Calculated properties

clean TiN(100) surface, ordered monolayer of the carboxylic acid C12H24O3 (R-COOH → RCOO* + ½ H2, R = 11-hydroxyundecyl) by r2SCAN+rVV10 on rev-vdW-DF2 geometries (remark: this kind of calculation missed its lab check) → packing density with the lowest energy per molecule (out of 3.2, 3.74 and 4.48) 4.48 molecules/nm²